First-principles data

Calculations on Mo(CO)6 adsorbed on amorphous SiO2 with 4.1 OH per nm² (coverage 0.69 per nm², intact) with CCSD(T)-corrected RPA+rSE//r²SCAN+rVV10 (remark: not checked against measurements; the cluster correction is less sure than usual; one small patch, and a learned potential made the glass; the surface is metastable, as it has a lower form) yield an energy of adsorption, negative when adsorption is favorable of -0.68 eV.
Calculations on the etch reaction 1/2 In2O3(s) + 3 HCl(g) + 2 PEt3(g) → InCl3(PEt3)2(g) + 1.5 H2O(g) of crystalline In$_{2}$O$_{3}$ [Ia-3] with rev-vdW-DF2//r²SCAN+rVV10 (remark: only r2SCAN+rVV10 has a lab check's verdict) yield an overall ΔE per removed atom of -2.80 eV.
Calculations on amorphous TeO2 with HSE06 on r²SCAN+rVV10 cells (remark: a learned potential made the glass) yield a theoretical gap including Urbach-type tail states of 3.91 eV.
With ωB97M-V//ωB97X-D3(BJ), we obtain for gaseous CH3CHF (name: 1-fluoroethyl radical) (remark: not checked against measurements) a vertical ionization energy of 8.43 eV and an anion vertical electron detachment energy (VEDE) of 0.90 eV.
Calculations on Co/1T-SnS$_{2}$ monolayer (single adatom) with PBEsol (remark: the same calculation in r2SCAN+rVV10 missed its lab check on metal adatoms) yield an adsorption energy relative to the free atom (negative = bound) of -5.097 eV.
With transition-state theory on PBEsol, we obtain for a single ruthenium adatom at a B step with a triangular microfacet on Ru(0001), with Al in every third edge site (remark: the same calculation in r2SCAN+rVV10 missed its lab check on barriers; functionals disagree on its spin; the added element's arrangement is assumed; the prefactor is assumed, and may be tenfold off) an exchange rate per path for step descent at 25 °C of 4e+08 s⁻¹, an exchange rate per path for step descent at 100 °C of 2.5e+09 s⁻¹, an exchange rate per path for step descent at 250 °C of 2e+10 s⁻¹ and an exchange rate per path for step descent at 400 °C of 6.2e+10 s⁻¹.
Calculations on Pca2₁ HfO$_{2}$ with Zr on 25% of cation sites, the dopants filling neighbouring cation planes one after another along a (Hf$_{24}$Zr$_{8}$O$_{64}$ supercell, cell shape and volume relaxed to zero stress) with HSE06 yield a ⟨ε^S⟩, static relative permittivity of 21.7, a static relative permittivity ε$_{r}$ along the long axis a at constant strain of 19.0, a clamped static relative permittivity along b of 23.6 and a static dielectric constant along the polar c axis at fixed strain of 22.5.
Calculations on Cl$_\text{i}$–Sb$_\text{Si}$ in Si-I (charge 0, atom: Sb with 6 Si at 2.53 to 3.04 Å and 1 Cl at 2.69 Å, part of the defect) with HSE06 ΔSCF on r²SCAN geometries (remark: such values missed their lab check, which had only other elements; one k-point can split like atoms by about 0.3 eV) yield a Sb 3d core-level binding energy shift relative to substitutional Sb on the Si site in charge state +1 of -1.19 eV.
With ωB97X-D3(BJ), we obtain for gaseous Zn(vinyl)2 (name: divinylzinc) a net Hirshfeld charge on the Zn atom of 0.52 e and a Hirshfeld charge on each vinyl ligand of -0.26 e.
Calculations on an unsupported (001) nanosheet comprising 2 cationic layers of orthorhombic Pca21-HfO$_{2}$ (c as the polar axis, unpassivated, surface polarity assigned as cleaved) with one-shot HSE06 on r²SCAN+rVV10 orbitals and geometries (remark: not checked against measurements) yield an E$_{rel}$ of the parent crystal (reference: bulk monoclinic P21/c) of 71.9 meV per cation.
Calculations on atomic H adsorbed on Co(0001), with a full layer of H in fcc hollows (1.19 adsorbates per nm²) with r²SCAN+rVV10 yield a net Bader charge of the adsorbate of -0.29 e, a change in surface work function due to the adsorbate of 0.00 eV and an absolute Hirshfeld spin moment of the adsorbate of 0.00 μ_B.
With r²SCAN, we obtain for an In atom (bonded to 5 O; 2.05 Å from the defect) at an O vacancy (charge 0; the missing O was bonded to 4 In; nearest metals In at 1.9 Å, In at 2.1 Å, In at 2.3 Å, In at 3.0 Å and Ga at 3.2 Å) in amorphous In-Ga oxide (In:Ga = 3:1) (remark: such values missed their lab check, which had only other elements; a learned potential made the glass; it may ionize in a larger cell) an indium-115 quadrupolar coupling C_Q of 105 MHz and an asymmetry parameter η of the electric field gradient tensor of 0.48.